Formula, Space group, System, Functional, Remark, Result
LiNbRuPb, F-43m, -, HSE06, -, computed energy band gap 1.13 eV
BaLaFeSnO6, Pc, spins ferromagnetic, AM05+U, -, largest single-site spin moment (m_max) 4.348 Bohr magnetons
Fe5Pt2PdNi2, P4/mmm, -, PBEsol, -, formation energy from the elements -0.08 eV per atom
CdSc2O4, Fd-3m, at 4 GPa, optB88-vdW, -, effective mass of electrons 0.37 m_0
Ba4Mg4AlGa3, I4mm, -0.75% uniaxial strain along [110], HSE06, -, computed energy band gap 0.00 eV
MgGa2O4, Cmce, -, HSE06, doubtful, hole effective mass (harmonic mean over directions) 1.740 m_0
Cd2Hg3S5, R3m, -, PET-MAD-S 1.6+D3(BJ) (machine-learned potential), -, volume 25.4 Å3/atom
ZrSn2S2Se4, Cm, at 1 GPa, HSE06+D3, -, lattice parameter a 13.95 Å; unit-cell parameter b 3.725 Å; unit cell dimension c 8.789 Å; D_calc 5.319 g cm⁻³; ⟨dNN⟩ 2.611 Å; minimum first-shell coordination distance d_min of S 2.539 Å